Calculated properties

amorphous InGaZnO4 with a surface OH density of 6.9 nm⁻², band of the skeletal bend at N bonded to two C and Si (the highest in wavenumber of 3 such; one mode per cell) at the reacting site before the step O-SiH2(NEt2)* + H2O → O-SiH2(OH)* + HNEt2 (earlier: SiH2(NEt2)2 binds at O-H and loses NEt2 as HNEt2), simulation cell of 1.2 nm² / rev-vdW-DF2 (remark: not checked against measurements; one small patch, and a learned potential made the glass) / surface-normal component of the infrared intensity per cell 0.9 km/mol
hydroxylated monoclinic ZrO2(001), with 7.5 bridging OH per nm², band of the bend of OH bonded to two Zr (the higher in wavenumber of 2 such; 3 modes per cell) at the reacting site after the step O-H* + SiMe3(NMe2) → O-SiMe3* + HNMe2, 1.1 nm² cell / rev-vdW-DF2 (remark: not checked against measurements; the product may have lower forms) / surface-normal component of the infrared intensity per cell 2.9 km/mol
bare Mo(110), band of the antisymmetric Mo-C stretch of C bonded to Co, three Mo and O (mixed with the Co-C stretch of C bonded to Co, three Mo and O; the lower in wavenumber of 2 such; one mode per cell) at the reacting site after the step CoCp(CO)2 → Co(C5H5)(CO)* + CO*, 1.1 nm² cell / PBEsol (remark: not checked against measurements; the product may have lower forms) / surface-normal component of the infrared intensity per cell 0.0 km/mol
β-Si3N4(10-10) with 4.5 NH2/nm² and 4.5 NH/nm², band of the Si-C stretch of CH3 bonded to Si (mixed with the rock of CH3 bonded to Si; 3 modes per cell) at the reacting site after the step N-H* + SiMe3(NMe2) → N-SiMe3* + HNMe2, simulation cell of 1.3 nm² / HSE06-D3(BJ) (remark: not checked against measurements; the product may have lower forms) / surface-normal component of the infrared intensity per cell 7.1 km/mol
(101) surface of α-cristobalite SiO2 with 4.9 Q³ silanols/nm², band of the O-H stretch of OH bonded to Hf and Si (one mode per cell) at the reacting site before the step Hf-O-H* + TiCl4 → Hf-O-TiCl3* + HCl (earlier: HfCl4 binds at O-H and loses Cl as HCl, then H2O replaces the grafted group's Cl with OH, releasing HCl (three times)), simulation cell of 1.6 nm² / PBEsol (remark: not checked against measurements) / surface-normal component of the infrared intensity per cell 23 km/mol
hydroxylated α-Al2O3(0001), with 15.3 bridging OH per nm², band of the bend of CH bonded to two C (mixed with the C-C stretch of CH bonded to two C; antisymmetric deformation of CH3 bonded to C; the highest in wavenumber of 7 such; one mode per cell) at the reacting site after the step O-H* + Hf(MeCp)2Me(OMe) → O-Hf(MeCp)2(OMe)* + CH4, 1.4 nm² cell / rev-vdW-DF2 (remark: not checked against measurements; the product may have lower forms) / surface-normal component of the infrared intensity per cell 3.8 km/mol
OH-covered monoclinic HfO2(-111) (2.3 terminal OH nm⁻², 2.3 bridging OH nm⁻²), band of the scissor of CH2 bonded to C and Ga (2 modes per cell) at the reacting site after the step O-H* + GaEt3 → O-GaEt2* + C2H6, simulation cell of 1.3 nm² / rev-vdW-DF2 (remark: not checked against measurements; the product may have lower forms) / surface-normal component of the infrared intensity per cell 1.9 km/mol
adsorbate-free Ru(0001), band of the antisymmetric N-C stretch of CH3 bonded to N (mixed with the rock of CH3 bonded to N; one mode per cell) at the reacting site before the step NMe2* + H* → HNMe2 (earlier: HNMe2 dissociates at a bond to H), simulation cell of 1.0 nm² / PBEsol (remark: not checked against measurements) / surface-normal component of the infrared intensity per cell 0.1 km/mol
clean Si(001)-(2×1) surface, band of the rock of SiH2 bonded to C and Ge (mixed with the rock of CH3 bonded to Si; one mode per cell) at the reacting site after the step SiH3CH3(g) → SiH2CH3* + H* (at the two atoms of one dimer (bare Si and bare Ge)), simulation cell of 2.4 nm² / PBEsol (remark: not checked against measurements; the product may have lower forms) / surface-normal component of the infrared intensity per cell 0.8 km/mol
bare Rh(111), band of the symmetric C-H stretch of CH3 bonded to three Rh (one mode per cell) at the reacting site after the step InMe3 → InMe2* + Me*, 1.0 nm² cell / rev-vdW-DF2 (remark: not checked against measurements; the product may have lower forms) / surface-normal component of the infrared intensity per cell 0.0 km/mol
mixed adlayer of H2S, SH and H on sphalerite-structure ZnS(110), formed by adsorbing one molecule per top-layer Zn and dissociating a third of the molecules, band of the symmetric C-H stretch of CH3 bonded to Si (3 modes per cell) at the reacting site after the step S-H* + SiMe3(NMe2) → S-SiMe3* + HNMe2, simulation cell of 1.2 nm² / rev-vdW-DF2 (remark: not checked against measurements; the product may have lower forms) / surface-normal component of the infrared intensity per cell 8.5 km/mol
bare Al(111), band of the Mo-F stretch of F bonded to Al and Mo (mixed with the Al-F stretch of F bonded to Al and Mo; the highest in wavenumber of 3 such; one mode per cell) at the reacting site after the step MoF6 → MoF5* + F*, 1.1 nm² cell / rev-vdW-DF2 (remark: not checked against measurements; the product may have lower forms) / surface-normal component of the infrared intensity per cell 0.0 km/mol